[HSE06 on r2SCAN geometries] InGaZnO4 in a low-density amorphous state at 4.75 g/cm³, In atom (bonded to 5 O; 3.96 Å from the defect) at interstitial H (charge -1; as a hydroxyl; nearest metals In at 2.5 Å, Zn at 2.6 Å, In at 2.8 Å, Zn at 2.8 Å and Zn at 2.8 Å) (remark: such values missed their lab check, which had only other elements; a learned potential made the glass; metals trap two of the electrons, and in HSE06 such forms are almost never as stable as charge +1; includes a lasting rearrangement of the glass): ¹¹⁵In NMR quadrupolar coupling parameter C_Q = -134 MHz